Simulation summary

- monoclinic ZrO2, nickel at the zirconium position, net spin 2 μB at charge +2 and 1 μB at charge +1, in a metastable form at charge +2: DD-r²SCAN (remark: the same atoms are lower as another defect; the host also self-traps holes; such values missed their lab check) vertical photoionization energy (hole release from charge +2) 2.00 eV
- rutile SnO2, clean (110) surface, ordered monolayer of the amine C10H6F17N (R-NH2 → RNH2*, R = 1H,1H,2H,2H-perfluorodecyl), 1.86 molecules per nm², 2 per cell: r²SCAN+rVV10 on rev-vdW-DF2 geometries (remark: not checked against measurements; sensitive to the slab's thickness) reaction energy per molecule (from the uncoated surface and the gas, negative if favourable) -2.90 eV
- (0001)-oriented AlN with three-quarters of a monolayer of fluorine atoms, referenced to the topmost aluminum layer, surface Al atom (bonded to 3 N and F; 1.8 Å below the adsorbate-free surface's top heavy atom) beside intact adsorbed BCl3, coverage 1.00 per nm²: HSE06 ΔSCF on r²SCAN+rVV10 geometries (remark: its lab check passed, but had no case like this; the slab has an unscreened polarization field; the slab's own field lowers the top's lines by roughly 0.55 eV against the substrate's; its calibration, in a metal, may not carry over; a bond of the surface opens) core-level Al 2p3/2 binding energy (from the vacuum level of the adsorbate-free surface, calibrated to one measured line) 81.00 eV
- otherwise H-covered Ge(001)-2×1, strained by +1.5% in its plane, reaction B2H6(g) → BH3* + BH3(g) (dissociative adsorption) at the two atoms of one dimer (bare Ge and bare Ge), 2.64 nm² cell: rev-vdW-DF2//r²SCAN+rVV10 (remark: r2SCAN+rVV10 missed its lab check on barriers; a lower path may exist; no saddle was found) activation barrier (from the adsorbed state) 1.35 eV, overall barrier (largest rise from any state to a later one, desorption included) 1.35 eV
- amorphous SiO2 with 2.1 OSiMe3 and 2.1 OH per nm², surface C atom (bonded to 3 H, and to O of the adsorbate; 1.0 Å below the adsorbate-free surface's top heavy atom) beside reacted O2 (turned into CH3O2 (with CH3 from the slab, on Si)), coverage 0.69 per nm²: r²SCAN ΔSCF on r²SCAN+rVV10 geometries (remark: its lab check passed, but had no case like this; one small patch, and a learned potential made the glass; the surface is metastable, as it has a lower form; other products may be lower) core-level C 1s binding energy (from the vacuum level of the adsorbate-free surface, calibrated to one measured line) 291.28 eV
- ZnGaInO4 [P2/m], rhenium at the gallium position, Ga and Zn ordered in rows, charge +1, spin 3/2, about C1 symmetry, nucleus: O with 1 Ga at 1.87 Å, 1 Re at 1.99 Å and 1 Zn at 2.08 Å, 1.99 Å from the atom with the most spin: r²SCAN on HSE06 geometries quadrupole coupling eQVzz/h of ¹⁷O 5.14 MHz, net spin on the atom (in its Voronoi cell) 0.152 electrons
- clean (111)B surface of GaAs with 2×2 reconstruction, reaction SiH4(g) → SiH3* + H* (dissociative adsorption) at two atoms of one trimer (bare As and bare As), 1.66 nm² cell: ωB97M-V//r²SCAN+rVV10 (remark: r2SCAN+rVV10 missed its lab check on barriers; a lower path may exist; other bonds change too) reverse barrier 0.87 eV
- bare GaN(10-10) surface, band of the skeletal bend at N bonded to two C and two Ga (mixed with the skeletal bend at Ga bonded to four N; the lower in wavenumber of 2 such; one mode per cell) at the reacting site after the step Hf(NMe2)4 → Hf(NMe2)3* + NMe2*, 1.0 nm² cell: r²SCAN+rVV10 (remark: the product may have lower forms) harmonic wavenumber 417 cm-1, harmonic wavenumber with D in place of H 363 cm-1